DFT results

Q: What does r²SCAN+rVV10 give for Bi₂Sb₂TeSe₅(001) [P1̄]?
A: The VBM depth below vacuum is 5.73 eV.

Task: estimate the r²SCAN+rVV10 result for Rh₂GeS₅ [P6̄m2].
Answer: magnetic moment 0.00 μ_B/atom